Computed values

amorphous InGaZnO4 with 6.9 OH per nm², surface Ga atom (bonded to 4 O, and to N of the adsorbate; 0.7 Å below the adsorbate-free surface's top heavy atom) beside reacted ZrCp(NMe2)3 (turned into C11H24N3Zr (with H from the slab, on Ga and O)), coverage 0.86 per nm² by r2SCAN ΔSCF on r2SCAN+rVV10 geometries (remark: its lab check passed, but had no case like this; one small patch, and a learned potential made the glass; the surface is metastable, as it has a lower form; other products may be lower) => binding energy offset of the gallium 2p3/2 photoemission peak from the substrate's own peak 0.43 eV, initial-state contribution to the Ga 2p3/2 core-level shift relative to the substrate peak 0.22 eV, final-state contribution to the Ga 2p3/2 core-level shift relative to the substrate peak 0.21 eV